Simulation summary

orthorhombic arsenic monosulfide in Cmc2₁, No. 36, pressurized to 4.5 GPa
functional: PET-OMat-S (machine-learned potential)
remark: doubtful: it includes the strain energy of another functional's geometry
enthalpy relative to the C2/c structure: 146.6 meV/atom